Calculations on tetragonal SrYAu2 (P4/mmm) with DFT (r2SCAN) yield a n(Y 4d) per atom summed over filled states of 2.3, an Y 4d-band center vs. EF (occupied states) of -2.63 eV, a n(Au 5d) per atom summed over filled states of 9.7 and an Au 5d-band center vs. EF (occupied states) of -4.86 eV. With r2SCAN+rVV10, we obtain for monoclinic PbS (P21/m) a n(Pb 6s) per atom summed over filled states of 1.9, a barycentre of the filled part of the Pb 6s band referenced to the valence band edge Ev of -7.21 eV, a n(Pb 6p) per atom summed over filled states of 1.6, a n(S 3p) per atom summed over filled states of 4.6 and a barycentre of the filled part of the S 3p band referenced to the valence band edge Ev of -2.33 eV.